We ran r²SCAN on an O atom (bonded to 1 In and 3 Zn at 1.98 to 2.28 Å) in amorphous indium zinc oxide with an atomic In:Zn ratio of 1:3 (undefected host, quenched structure no. 6) (remark: such values missed their lab check; a learned potential made the glass) and found that its quadrupole coupling C_Q of ¹⁷O is 2.25 MHz and its field-gradient asymmetry η is 0.49.
We ran r²SCAN on an O atom (bonded to 1 In and 3 Ga; 3.71 Å from the defect) at interstitial H (charge -1; as H on metal; nearest metals Ga at 1.5 Å, Ga at 2.5 Å, Ga at 3.0 Å, Ga at 3.1 Å and Ga at 3.3 Å) in amorphous In-Ga oxide (In:Ga = 1:2) (remark: such values missed their lab check; a learned potential made the glass; usually not the lowest form at this charge) and found that its quadrupole coupling C_Q of ¹⁷O is 1.34 MHz and its field-gradient asymmetry η is 0.70.
When an O atom (bonded to 2 Ga and 1 Zn; 3.12 Å from the defect) at an O vacancy (charge +2; the missing O was bonded to 1 Ga and 2 Zn; nearest metals Ga at 2.2 Å, Zn at 2.4 Å, Zn at 2.6 Å, Ga at 3.2 Å and Ga at 3.5 Å) in amorphous indium gallium zinc oxide with an atomic ratio of In:Ga:Zn = 1:4:1 is calculated with LAK on r2SCAN geometries (remark: such values missed their lab check; a learned potential made the glass; includes a lasting rearrangement of the glass), the quadrupole coupling C_Q of ¹⁷O is 6.27 MHz.
We ran HSE06 on r2SCAN geometries on an O atom (bonded to 3 Ga at 1.85 to 1.89 Å) in amorphous gallium zinc oxide with an atomic Ga:Zn ratio of 2:1 (undefected host, quenched structure no. 5) (remark: such values missed their lab check; a learned potential made the glass) and found that its quadrupole coupling C_Q of ¹⁷O is 6.48 MHz.
When an O atom (bonded to 1 Ga and 2 Zn; 3.41 Å from the defect) at an O vacancy holding two H (charge +2; as one H on metal and a hydroxyl; the missing O was bonded to 2 Ga and 1 Zn; nearest metals Zn at 1.7 Å, Ga at 1.8 Å, Ga at 3.0 Å, Ga at 3.1 Å and Ga at 3.6 Å) in amorphous Ga-Zn oxide (Ga:Zn = 1:1) is calculated with HSE06 on r2SCAN geometries (remark: such values missed their lab check; a learned potential made the glass; includes a lasting rearrangement of the glass), the quadrupole coupling C_Q of ¹⁷O is 5.33 MHz.
We ran r²SCAN on an O atom (bonded to 2 In and 2 Zn; 2.80 Å from the defect) at an O vacancy holding one H (charge +1; as H on metal; the missing O was bonded to 3 In and 2 Zn; nearest metals Zn at 1.9 Å, In at 2.1 Å, In at 2.5 Å, In at 2.7 Å and Zn at 2.7 Å) in amorphous indium zinc oxide with an atomic In:Zn ratio of 1:2 (remark: such values missed their lab check; a learned potential made the glass) and found that its quadrupole coupling C_Q of ¹⁷O is -2.17 MHz and its field-gradient asymmetry η is 0.62.
We ran r²SCAN on an O atom (bonded to 1 In and 2 Ga; to 2 In and 2 Ga without the defect; 2.29 Å from the defect) at an O vacancy holding one H (charge +1; as H on metal; the missing O was bonded to 2 In and 2 Ga; nearest metals Ga at 1.9 Å, Ga at 2.4 Å, In at 2.4 Å, In at 2.8 Å and In at 3.4 Å) in amorphous indium gallium zinc oxide with an atomic ratio of In:Ga:Zn = 2:3:1 (remark: such values missed their lab check; a learned potential made the glass) and found that its quadrupole coupling C_Q of ¹⁷O is 5.64 MHz and its field-gradient asymmetry η is 0.42.
When an O atom (bonded to 1 In and 2 Ga at 1.87 to 2.25 Å) in amorphous In-Ga oxide (In:Ga = 1:1) (defect-free, quenched sample 6) is calculated with r²SCAN (remark: such values missed their lab check; a learned potential made the glass; the sign means little, as η is near 1), the quadrupole coupling C_Q of ¹⁷O is 3.38 MHz and the field-gradient asymmetry η is 0.92.
When an O atom (bonded to 4 In; 3.82 Å from the defect) at interstitial H (charge -1; as a hydroxyl; nearest metals In at 2.6 Å, In at 2.7 Å, In at 2.7 Å, In at 2.7 Å and In at 2.9 Å) in am-In₂O₃ is calculated with r²SCAN (remark: such values missed their lab check; a learned potential made the glass; it may ionize in a larger cell; metals trap two of the electrons, and in HSE06 such forms are almost never as stable as charge +1), the quadrupole coupling C_Q of ¹⁷O is -1.00 MHz and the field-gradient asymmetry η is 0.40.
When an O atom (bonded to 1 In, 1 Ga and 1 Zn at 1.81 to 2.09 Å) in amorphous indium gallium zinc oxide with an atomic ratio of In:Ga:Zn = 2:1:3 (undefected host, quenched structure no. 5) is calculated with r²SCAN (remark: such values missed their lab check; a learned potential made the glass), the quadrupole coupling C_Q of ¹⁷O is 4.25 MHz and the field-gradient asymmetry η is 0.73.
We ran r²SCAN on an O atom (bonded to 2 In and 2 Zn at 2.03 to 2.22 Å) in amorphous indium zinc oxide with an atomic In:Zn ratio of 2:1 (undefected host, quenched structure no. 8) (remark: such values missed their lab check; a learned potential made the glass) and found that its quadrupole coupling C_Q of ¹⁷O is -1.97 MHz and its field-gradient asymmetry η is 0.83.
When an O atom (bonded to 1 Ga and 3 Zn at 1.82 to 2.38 Å) in amorphous gallium zinc oxide with an atomic Ga:Zn ratio of 1:5 (undefected host, quenched structure no. 7) is calculated with r²SCAN (remark: such values missed their lab check; a learned potential made the glass), the quadrupole coupling C_Q of ¹⁷O is 3.81 MHz and the field-gradient asymmetry η is 0.56.
We ran LAK on r2SCAN geometries on an O atom (bonded to 2 In, 1 Ga and 1 Zn; 3.91 Å from the defect) at interstitial H (charge +1; as a hydroxyl; nearest metals In at 2.6 Å, Zn at 2.7 Å, In at 2.7 Å, Ga at 2.7 Å and In at 3.0 Å) in amorphous indium gallium zinc oxide with an atomic ratio of In:Ga:Zn = 2:1:2 (remark: such values missed their lab check; a learned potential made the glass) and found that its quadrupole coupling C_Q of ¹⁷O is -2.69 MHz.
We ran HSE06 on r2SCAN geometries on an O atom (bonded to 1 In and 2 Ga; 3.94 Å from the defect) at an O vacancy holding one H (charge +1; as H on metal; the missing O was bonded to 1 In and 2 Ga; nearest metals Ga at 1.7 Å, In at 2.1 Å, Ga at 2.3 Å, Ga at 3.2 Å and Ga at 3.4 Å) in amorphous indium gallium oxide with an atomic In:Ga ratio of 1:5 (remark: such values missed their lab check; a learned potential made the glass; the sign means little, as η is near 1) and found that its quadrupole coupling C_Q of ¹⁷O is -5.05 MHz.
When an O atom (bonded to 2 In, 1 Ga and 1 Zn at 1.85 to 2.30 Å) in melt-quenched amorphous InGaZnO₄ (quench rate 3 K/ps) (undefected host, quenched structure no. 6) is calculated with HSE06 on r2SCAN geometries (remark: such values missed their lab check; a learned potential made the glass), the quadrupole coupling C_Q of ¹⁷O is 1.91 MHz.
We ran HSE06 on r2SCAN geometries on an O atom (bonded to 3 Ga; 2.65 Å from the defect) at an O vacancy holding one H (charge -1; as H on metal; the missing O was bonded to 1 In, 1 Ga and 2 Zn; nearest metals Zn at 1.9 Å, Zn at 2.0 Å, Ga at 2.0 Å, In at 2.2 Å and Zn at 2.8 Å) in amorphous indium gallium zinc oxide with an atomic ratio of In:Ga:Zn = 1:3:6 (remark: such values missed their lab check; a learned potential made the glass; it may ionize in a larger cell; metals trap two of the electrons, and in HSE06 such forms are almost never as stable as charge +1) and found that its quadrupole coupling C_Q of ¹⁷O is 4.90 MHz.
We ran LAK on r2SCAN geometries on an O atom (bonded to 1 In and 2 Ga; to 2 In and 2 Ga without the defect; 3.16 Å from the defect) at two interstitial H from a split H2 (charge 0; as one H on metal and a hydroxyl; the metals nearest to either H are In at 1.7 Å, Ga at 2.5 Å, In at 2.7 Å, In at 2.8 Å and In at 3.0 Å) in amorphous indium gallium oxide with an atomic In:Ga ratio of 2:1 (remark: such values missed their lab check; a learned potential made the glass) and found that its quadrupole coupling C_Q of ¹⁷O is 4.81 MHz.
When an O atom (bonded to 3 In; 2.81 Å from the defect) at an O vacancy holding two H (charge 0; as two H on metals; the missing O was bonded to 2 In and 1 Ga; nearest metals In at 1.8 Å, Ga at 2.0 Å, In at 2.9 Å, Zn at 3.1 Å and In at 3.3 Å) in amorphous indium gallium zinc oxide with an atomic ratio of In:Ga:Zn = 3:1:1 is calculated with r²SCAN (remark: such values missed their lab check; a learned potential made the glass; includes a lasting rearrangement of the glass), the quadrupole coupling C_Q of ¹⁷O is 3.26 MHz and the field-gradient asymmetry η is 0.49.
We ran LAK on r2SCAN geometries on an O atom (bonded to 1 In, 2 Ga and 1 Zn; 3.18 Å from the defect) at an O vacancy (charge +2; the missing O was bonded to 1 In and 2 Ga; nearest metals Ga at 2.0 Å, In at 2.4 Å, Ga at 3.0 Å, Ga at 3.1 Å and Ga at 3.2 Å) in amorphous indium gallium zinc oxide with an atomic ratio of In:Ga:Zn = 1:2:1 (remark: such values missed their lab check; a learned potential made the glass) and found that its quadrupole coupling C_Q of ¹⁷O is 2.11 MHz.
We ran r²SCAN on an O atom (bonded to 1 Ga and 3 Zn at 1.85 to 2.10 Å) (the 2nd highest in coupling of 3 such) in amorphous gallium zinc oxide with an atomic Ga:Zn ratio of 1:2 (undefected host, quenched structure no. 7) (remark: such values missed their lab check; a learned potential made the glass; the sign means little, as η is near 1) and found that its quadrupole coupling C_Q of ¹⁷O is -2.06 MHz and its field-gradient asymmetry η is 0.91.
When an O atom (bonded to 3 Ga; 3.50 Å from the defect) at interstitial H (charge +1; as a hydroxyl; nearest metals Ga at 2.4 Å, Zn at 2.6 Å, Ga at 2.6 Å, Zn at 3.1 Å and Ga at 3.1 Å) in amorphous Ga-Zn oxide (Ga:Zn = 5:1) is calculated with r²SCAN (remark: such values missed their lab check; a learned potential made the glass; includes a lasting rearrangement of the glass), the quadrupole coupling C_Q of ¹⁷O is 5.80 MHz and the field-gradient asymmetry η is 0.14.
We ran LAK on r2SCAN geometries on an O atom (bonded to 3 In and 1 Ga; 2.55 Å from the defect) at interstitial H (charge -1; as H on metal; nearest metals Ga at 1.6 Å, Ga at 2.9 Å, In at 2.9 Å, In at 3.0 Å and Ga at 3.2 Å) in amorphous indium gallium oxide with an atomic In:Ga ratio of 3:1 (remark: such values missed their lab check; a learned potential made the glass; usually not the lowest form at this charge) and found that its quadrupole coupling C_Q of ¹⁷O is 1.46 MHz.
When an O atom (bonded to 1 Ga and 2 Zn; to 1 Ga and 3 Zn without the defect; 3.79 Å from the defect) at interstitial H (charge -1; as a hydroxyl; nearest metals Ga at 2.5 Å, Zn at 2.6 Å, Zn at 2.6 Å, Zn at 2.9 Å and Ga at 2.9 Å) in amorphous indium gallium zinc oxide with an atomic ratio of In:Ga:Zn = 1:1:4 is calculated with HSE06 on r2SCAN geometries (remark: such values missed their lab check; a learned potential made the glass; it may ionize in a larger cell; metals trap two of the electrons, and in HSE06 such forms are almost never as stable as charge +1), the quadrupole coupling C_Q of ¹⁷O is -3.72 MHz.
When an O atom (bonded to 1 In, 1 Ga and 1 Zn; 3.04 Å from the defect) at an O vacancy (charge +2; the missing O was bonded to 2 In and 1 Ga; nearest metals In at 2.3 Å, Ga at 2.6 Å, In at 2.8 Å, Zn at 3.0 Å and In at 3.8 Å) in amorphous indium gallium zinc oxide with an atomic ratio of In:Ga:Zn = 4:1:1 is calculated with r²SCAN (remark: such values missed their lab check; a learned potential made the glass), the quadrupole coupling C_Q of ¹⁷O is 5.32 MHz and the field-gradient asymmetry η is 0.74.